First-principles data

Formula & Symmetry & System & Theory & Remark & Result \\
\hline
AlBN2 & P-4m2 & -0.75% biaxial strain in the (110) plane & DFT (r2SCAN) & - & strain component in the direction normal to (110) 0.657 % \\
TiSnS3Se & Pm & - & rVV10 & - & softest optical mode frequency at q = 0 (negative if unstable) -72.70 cm⁻¹ \\
ordered LaP0.25As0.25Sb0.5 & P2/m & uniaxial strain ∥ [001]: +1% & rev-vdW-DF2 & - & computed bandgap 0.0 eV \\
BeZnPb2As4 & I-42m & - & DFT (PBEsol) & - & single-crystal elastic constant C33 80.37 GPa; single-crystal elastic constant C44 39.56 GPa; Poisson's ratio (Voigt–Reuss–Hill average) 0.283; longitudinal sound velocity vl (polycrystalline) 3.816 km s⁻¹; transverse elastic wave velocity in the polycrystal 2.099 km s⁻¹; Debye characteristic temperature from elastic data 239.3 K \\
Al2BeTe3Se & P1 & uniaxial strain ∥ [100]: -3% & hybrid DFT (HSE06) & - & computed lowest direct bandgap 2.411 eV \\
Mg4IrAgGe2 & P-6m2 & - & MACE-MPA-0 (machine-learned potential) & - & ΔHf -0.2 eV per atom \\
HgZn5O6 & C2/m & - & hybrid DFT (HSE06) & without LO-TO splitting & highest Γ-point phonon frequency 537 cm⁻¹ \\
Li2SOH2 & Pmn21 & - & MACE-MPA-0+D3(BJ) (machine-learned potential) & - & average volume per atom 11 Å³ per atom \\